{"formula": "OH⁻-induced splitting of the Si–N bond of the water-solvated silicon nitride cluster Si(NH₂)(OH)₂-NH₂", "case": "explicit solvation by 3 further H2O, 1 mol dm⁻³ etchant, by an associative mechanism", "xc": "ωB97M-V/SMD//B3LYP-D4", "remark": "this method missed its lab check", "electronic energy of the fourth transition state (Si–N bond breaking) with respect to the isolated reactants [kJ mol⁻¹]": -71.4}